DFT results

When Se substituting for Te (site 2 of 2) in CaAl2Te4 (Cccm) (1 in 16) is calculated with SevenNet-l3i5 (machine-learned potential), the energy of substitution is -0.66 eV.